Cu3Cr2IrO6 (space group C2/m) by DFT (r2SCAN) -> bulk modulus B_0 177 GPa
Nb3F7 (space group I4/mmm), (001) facet, slab: large by the study of adsorption in HSE06 (starting from r2SCAN+rVV10's structures) -> HSE06 adsorption energy of CO -0.50 eV
Sc8C2N3 (space group C2/m), (001) facet by DFT (r2SCAN) -> electron work function 4.3 eV
Ni2CuAl (space group Pmma) by DFT (r2SCAN) -> elastic shear modulus 93 GPa, Young's modulus E 240 GPa
CoReO4 (space group C2/m) by hybrid DFT (HSE06) -> V/N 11 Å^3/atom
Ca5Te3 (space group I4/mmm), compare: mixture by LDA against the same mixture relaxed again -> LDA energy relative to the mixture of competing phases 97 meV/atom
HfZrO4 (space group Pc), (010) facet by DFT (r2SCAN) -> surface energy σ 1.6 J/m2
Dy2Pt2O7 (space group Imma) by DFT (r2SCAN) -> elastic shear modulus 100 GPa, Young's modulus E 259 GPa
Na3LaH2O2 (space group Pmma) by PBEsol, at the ground state's structure -> estimated energy separation from the Ce³⁺ 5d state to the conduction band minimum 0.25 eV
Hf2ZrAl (space group I4/mmm) by DFT (r2SCAN) -> V/N 21 Å^3/atom
Y4Pd3 (space group I-43d), (211) facet by DFT (r2SCAN) -> surface energy σ 1.1 J/m2
SiAsH (space group P3m1), (10-13) facet by DFT (r2SCAN) (remark: may be polar) -> surface energy σ 0.5 J/m2
MoNiP8 (space group P-31c) by DFT (r2SCAN) -> bulk modulus B_0 146 GPa
NaBa2Cr4P4 (space group I4mm) by hybrid DFT (HSE06) -> theoretical band-gap energy 0.0 eV
Mg2TiO3 (space group R3m) by DFT (r2SCAN) -> magnetic moment 0.0 Bohr magnetons per atom
Y2V2Si3O12 (space group C2/c) by r2SCAN+U+rVV10 -> magnetic moment 0.0 Bohr magnetons per atom